DFT results

r2SCAN+rVV10 run on Al2GeTe4 (R-3m) finished: interlayer sliding barrier = 1.48 meV/Å^2
vdW-DF3-opt2 run on tetragonal RhKP (P4/nmm) finished: interlayer sliding barrier = 1.46 meV/Å^2, interlayer slip barrier (harder-to-shear interface if there are two) = 1.46 meV/Å^2